Simulation summary

[HSE06 hybrid DFT] La2Pd3Zn4Al (space group #115), neutral vacancy on the palladium sublattice (V_Pd) (5-fold site), 30-atom cell, from the pure elements (remark: doubtful: it includes the strain energy of another functional's geometry): defect formation energy = 1.7 eV
[DFT (PBEsol)] PtAg3 (space group C2/m), (010) surface, 4.2 Å film: work function φ = 4.6 eV
[DFT-LDA] Y2NiAl8 (space group P4/mmm), neutral Y vacancy, 33-atom cell: average DOS within approximately ±0.4 eV of the Fermi level = 0.321 states/eV per atom
[r2SCAN+D3(BJ)] gamma-indium(II) selenide, 2D slab, 1 layer: directionally averaged hole effective mass (harmonic mean) = 4.078 m0
[DFT (PBEsol)] L12 Ni3Fe, palladium at the nickel position (Pd_Ni), 1 in 24: average DOS within approximately ±0.4 eV of the Fermi level = 0.873 states/eV per atom, spin polarization near E_F = -60.11 %, total magnetic moment per cell = 37.62 μB, largest atomic spin magnetic moment = 2.902 μB
[BEEF-vdW] Ta2Mn2NbNi (space group #12) (remark: doubtful: it includes the strain energy of another functional's geometry): mixing energy relative to Ta2Nb3Ni and Ta2Mn3Ni in the R-3m structure = 30.95 meV/atom
[optPBE-vdW] HfZrTaNbSn2 (space group #5): average DOS within approximately ±0.4 eV of the Fermi level = 0.611 states/eV per atom, mixing energy relative to HfZrNb2Sn2 and HfZrTa2Sn2 in the I4mm structure = -0.201 meV/atom
[r2SCAN meta-GGA] SrYCuS3 (space group P21/m), neutral Y vacancy, 36-atom cell: average nearest-neighbor outward relaxation at the defect site = 0.153 angstrom, maximum host-atom displacement = 0.323 angstrom